Calculated properties

LDA+U gives V<sub>2</sub>MgP<sub>2</sub>O<sub>10</sub> (C2/m) a largest spin moment on one atom of 1.014 μB. HSE gives the (001) surface of GdS2 (P21/c) (7.8 Å film) a largest spin moment on one atom of 7.006 μB. LDA+U predicts that the (010) surface of K2VCl3F (Immm) (12.2 Å film) (remark: not the ground state) has a largest spin moment on one atom of 2.821 μB. GGA-PBEsol gives a neutral Sr vacancy (site 1 of 2) in AlMoSr<sub>4</sub>O<sub>8</sub> (Cmmm) (28-atom cell) (remark: doubtful: differences from other cells or methods may come from unequal k-meshes, smearings or other settings) a largest spin moment on one atom of 0.000 μB. PBEsol+SOC gives ReK<sub>3</sub>H<sub>6</sub>(110) surface (Fm-3m) (6.0 Å film) a largest spin moment on one atom of 1.212 μB and a largest orbital moment on one atom, in size of 0.130 μB. GGA-PBEsol predicts that a Rh substitutional on Be in alpha-BeO (1 in 18) (remark: doubtful: two programs disagree under PBEsol) has a largest spin moment on one atom of 1.977 μB. HSE predicts that Fe<sub>3</sub>O<sub>4</sub> (I4<sub>1</sub>/amd) has a largest spin moment on one atom of 4.020 μB. When Fe3O4 (Fd-3m) is measured, the ordered moment is 3.6 μB (single crystal, for Fe, 298 K, B (octahedral) site, possibly 1.2% Ti, room temperature uncertain). HSE gives the (100) surface of CaNi2O5 (Pmmn) (7.2 Å film) a largest spin moment on one atom of 0.807 μB. HSE predicts that Zr<sub>2</sub>HfMn<sub>2</sub>S<sub>8</sub> (C2/m) has a largest spin moment on one atom of 4.497 μB and an energy of mixing from Mn2Zr3S8 and Mn2Hf3S8 in the C2/m structure of -1.984 meV/atom. GGA-PBEsol gives As substituting for S (next to 2 Au) in LaAuS2 (Pc) (1 in 16) (remark: doubtful: the result may have an error that comes from the set-up or the analysis) a largest spin moment on one atom of 0.182 μB. HISS predicts that Ga<sub>3</sub>Mn<sub>2</sub>(110) surface (P4/m) (8.5 Å film) has a largest spin moment on one atom of 4.462 μB. HSE predicts that the (010) surface of TlNi3O6 (C2/m) (16.9 Å film) has a largest spin moment on one atom of 0.871 μB. HSE gives a Sb substitutional on Hf (next to 6 S) in a sheet of TiHf<sub>2</sub>S<sub>5</sub>Se (16.7% Sb) a largest spin moment on one atom of 0.135 μB. sX-LDA gives Fe3NiN (Pm-3m) (remark: doubtful: the cells may be in different spin or electronic states, so their differences needn't come from the stated change) a largest spin moment on one atom of 3.617 μB. HLE17 gives InCrBF6 (P1) a largest spin moment on one atom of 3.794 μB. HISS predicts that the (010) surface of LaNiO3 (C2/c) (5.4 Å film) has a largest spin moment on one atom of 0.970 μB.